DFT results

bare Rh(111) surface, surface Rh atom (bonded to 9 Rh, and to Br of the adsorbate; level with the adsorbate-free surface's top heavy atom; one of 8 alike) beside reacted SiBr4 (split into BrSi (on Rh) and 3 × Br (on Rh)), θ = 1.01 nm⁻²; r2SCAN+rVV10 (remark: other products may be lower); smallest bonded Rh–Rh distance: 2.64 Å; largest bonded Rh–Rh distance: 2.70 Å; d(Rh–Br_ads): 2.54 Å